## hexagonal W$_{4}$Ni$_{3}$ in P6/mmm
PET-OMat-S (machine-learned potential) results
E$_{f}$: 0.07 eV per atom

## trigonal VBr$_{2}$ in P$\bar{3}$m1
DD-r2SCANH results
calculated E$_{gap}$: 4.57 eV